Computed values

Li2SeTa2Te3 [P3m1], at a pressure of 4 GPa by HSE06 -> calculated band gap Eg 0.9 eV